Simulation summary

r2SCAN meta-GGA predicts that La₂RhIrAl₄ (Amm2, orthorhombic) has an imaginary dielectric function ε2 (interband only) at 0.5 eV of 57, an imaginary dielectric function ε2 (interband only) at 0.75 eV of 41, an imaginary dielectric function ε2 (interband only) at 1 eV of 29, an imaginary dielectric function ε2 (interband only) at 1.25 eV of 25, an imaginary dielectric function ε2 (interband only) at 1.5 eV of 23 and an imaginary dielectric function ε2 (interband only) at 2 eV of 16. r2SCAN meta-GGA predicts that Ca₂Pt₇AlP₃ (I4̄m2, tetragonal) has an imaginary dielectric function ε2 (interband only) at 3 eV of 11 and an imaginary dielectric function ε2 (interband only) at 5 eV of 7.3. r²SCAN+rVV10 predicts that RbAg2IrCl6 (R-3) has an energy above the convex hull of 37 meV/atom, a cohesive energy of the solid of 3.28 eV per atom, a ρ of 4.24 g/cm3 and an E_form (SOC) of -1.020 eV per atom. r2SCAN meta-GGA predicts that Sr₅Pt₂Sn (I4/mcm, tetragonal) has an imaginary dielectric function ε2 (interband only) at 0.5 eV of 38, an imaginary dielectric function ε2 (interband only) at 0.75 eV of 15, an imaginary dielectric function ε2 (interband only) at 1 eV of 12, an imaginary dielectric function ε2 (interband only) at 1.25 eV of 12, an imaginary dielectric function ε2 (interband only) at 1.5 eV of 14 and an imaginary dielectric function ε2 (interband only) at 2 eV of 15. r2SCAN meta-GGA gives Sr₂Au₆AlSi (R3̄m, rhombohedral) a real part of the dielectric constant at a wavelength of 633 nm of -9.5 and an imaginary part of the dielectric function at 633 nm of 14. r2SCAN meta-GGA gives Ca₂Zn₃InGa₄ (P4̄m2, tetragonal) an imaginary dielectric function ε2 (interband only) at 3 eV of 21 and an imaginary dielectric function ε2 (interband only) at 5 eV of 5.4. r²SCAN+rVV10 shifted to the HSE06 gap predicts that C₉H₁₂ClN₃O₃Zn (P1̄, triclinic) has a refractive index at 589 nm in a direction 36° from the b axis of 1.54, a refractive index for 589 nm light polarised at an angle of 24° to the a-axis of 1.84 and a refractive index at 18° from [001] at a wavelength of 589 nm of 2.16. HSE06 hybrid DFT predicts that PuO(CO₃) (P6₃/mmc, hexagonal) has a calculated E_gap of 3.3 eV.